Simulation summary

compound & symmetry & case & functional & computed band gap [eV] & observed \\
\hline
tetragonal copper mercury gallium telluride (CuHg2GaTe4) & I-42m & - & r2SCANh & 0.51 & - \\
intermetallic Ti3Ir2Pt & - & (101) film, about 11 Å thick ({301} on the underlying tetragonal axes), with Ni for the outermost Ir & hybrid DFT (HSE06) & 0.00 & - \\
tetragonal LaYSc2Zn2In2 & P-4m2 & - & DFT (LDA) & 0.00 & - \\
(0001)-oriented rhombohedral intermetallic Mg3Bi2 surface & R-3c & 14.3 Å film & DFT-PBEsol & 0.40 & Mg3Bi2 (amorphous): optical gap 0.15 eV (film, possibly lowered by composition fluctuations, optical measurements) \\
monoclinic CsTl2NbTe3Se & Cm & - & SOGGA11-X & 3.68 & - \\
Mg2Ru2Sn & - & (100) film, about 10 Å thick (on the ordered crystal's own axes), with Cd for the outermost Mg & hybrid DFT (HSE06) & 0.00 & - \\
Ta4Mn6NiAu & P-3m1 & - & DFT-PBEsol & 0.00 & - \\
(10-10)-oriented trigonal intermetallic AuNiBi2 surface & P-3m1 & 7.5 Å film & vdW-DF3-opt1 & 0.00 & - \\